At the r²SCAN+rVV10 level, a surface Ta atom (bonded to 5 N, and to Cl of the adsorbate; 0.6 Å below the adsorbate-free surface's top heavy atom; one of 2 alike) beside intact adsorbed BCl3 on uncovered, distorted (100) face of TaN in its cubic phase (θ = 0.65 nm⁻²) (remark: the thin slab distorts; the surface is metastable, as it has a lower form; a bond of the surface opens) shows a shortest bond length Ta-N of 2.21 Å, a longest bond length Ta-N of 2.29 Å and a bond length Ta-Cl (to the adsorbate) of 2.60 Å.